Computed values

Compound, Method, Remark, Normal traction–separation stiffness [GPa/nm]
2L-GaNH₃F₃, r²SCAN+rVV10, this method failed a lab check: normal stiffness, 76.3